DFT results

When a gain peak (mostly the antisymmetric stretch of H bonded to Ge and Si) in the infrared difference spectrum (after less before, reacting groups only, field normal to the surface, 20 cm-1 line width) of the step GeH3* → GeH* + H2(g) (at two bonded surface atoms (Si-GeH3 and Si-H)) on Si(110) surface with all other sites capped by H (1.3 nm² cell) is calculated with r2SCAN+rVV10 (remark: the product may have lower forms), the vibrational frequency in the harmonic approximation is 1498 cm-1.
When the band of the bend of OH bonded to Si (mixed with the Si-O stretch of OH bonded to Si; motion of the slab's own bonds; the lower in wavenumber of 2 such; one mode per cell) at the reacting site before the step O-H* + SiH2I2 → O-SiH2I* + HI on amorphous SiO2 with 4.1 OH per nm² (1.5 nm² cell) is calculated with rev-vdW-DF2 (remark: such values missed their lab check in r2SCAN+rVV10; one small patch, and a learned potential made the glass; less sure, as it couples to atoms that were held), the vibrational frequency in the harmonic approximation is 817 cm-1.